Computed values

Within HSE06 on r2SCAN+rVV10 geometries, a free-standing (100) slab of antipolar orthorhombic (Pbca) Hf0.5Zr0.5O2 with 6 cation layers (indexed on a 10.0 × 5.2 × 5.1 Å cell, Hf and Zr in alternate planes, with 1 NH3 taken up on each face per 27 Å² cell) (remark: not checked against measurements; the bare film is only metastable; sensitive to the arrangement of H) is found to have an ionisation energy change ΔIE from the bare film (bulk band-edge reference, two-face average) of -2.09 eV.

Within r2SCAN+rVV10, a free-standing (010) slab of antipolar orthorhombic (Pbca) HfO2 with 6 cation layers (indexed on a 10.0 × 5.2 × 5.0 Å cell, with 2 HF taken up on each face per 50 Å² cell) (remark: not checked against measurements; the bare film is only metastable; sensitive to the arrangement of H) is found to have an ionisation energy change ΔIE from the bare film (bulk band-edge reference, two-face average) of -1.43 eV.